Calculations on RbPrSe2(10-14) grown on RbLaS2(10-14) with r2SCAN+rVV10 with HSE06 band edges (remark: 4f levels left out) yield a valence band offset of RbPrSe2 with respect to RbLaS2 of 0.793 eV and a conduction band offset of RbPrSe2 with respect to RbLaS2 of -0.120 eV.
Calculations on RbI(100) grown on AlTaO4(010) with r2SCAN+rVV10 with HSE06 band edges yield a valence band offset of RbI with respect to AlTaO4 of 1.33 eV and a conduction band offset of RbI with respect to AlTaO4 of 0.950 eV.
With r2SCAN+rVV10 with HSE06 band edges, we obtain for CsF(100) grown on Ba3In2O6(001) a valence band offset of CsF with respect to Ba3In2O6 of -2.77 eV and a conduction band offset of CsF with respect to Ba3In2O6 of 2.46 eV.
With r2SCAN+rVV10 with HSE06 band edges, we obtain for I41/amd TbVO4(100) on P42/nmc ZrO2(101) (remark: 4f levels left out) a valence band offset of TbVO4 with respect to ZrO2 of 0.0921 eV and a conduction band offset of TbVO4 with respect to ZrO2 of -1.14 eV.
With r2SCAN+rVV10 with HSE06 band edges, we obtain for ilmenite-type CaSnO3(01-12) grown on GdVO4(110) (remark: 4f levels left out) a valence band offset of CaSnO3 with respect to GdVO4 of 0.150 eV and a conduction band offset of CaSnO3 with respect to GdVO4 of 0.494 eV.
Calculations on Fm-3m MgO(100) on Pm-3m KZnF3(100) with r2SCAN+rVV10 with HSE06 band edges yield a valence band offset of MgO with respect to KZnF3 of 1.80 eV and a conduction band offset of MgO with respect to KZnF3 of 2.11 eV.
Calculations on ZnTe(110) grown on CdZnTe2(112) [zincblende (110)] with r2SCAN+rVV10 with HSE06 band edges yield a valence band offset of ZnTe with respect to CdZnTe2 of 0.00481 eV and a conduction band offset of ZnTe with respect to CdZnTe2 of 0.509 eV.
Calculations on P212121 Ag2GeO3(001) on Fd-3m Si(110) with r2SCAN+rVV10 with HSE06 band edges yield a valence band offset of Ag2GeO3 with respect to Si of -0.847 eV and a conduction band offset of Ag2GeO3 with respect to Si of -0.724 eV.